Computed values

- InGaZnO$_{4}$ (amorphous, low density, 5.24 g/cm³), O atom (of a hydroxyl; neighbours Ga at 2.09 Å (which has 5 O), Ga at 2.10 Å (5 O), Zn at 2.15 Å (4 O); H at 0.968 Å; 0.97 Å from the defect) at interstitial H (charge +1; as a hydroxyl; nearest metals Ga at 2.4 Å, Ga at 2.5 Å, Ga at 2.5 Å, Ga at 2.6 Å and Zn at 2.8 Å): LAK on r²SCAN geometries (remark: such values missed their lab check; a learned potential made the glass) nuclear quadrupole coupling constant C_Q of ¹⁷O -6.25 MHz, electric field gradient asymmetry parameter 0.57